## MgZn3O4 (Cmcm), (010) surface, 7.8 Å film
LDA results
ionisation energy: 5.07 eV

## In2Al2AsSb3 (P1), (010) surface, 11.0 Å film
r²SCAN results
ionisation energy: 4.96 eV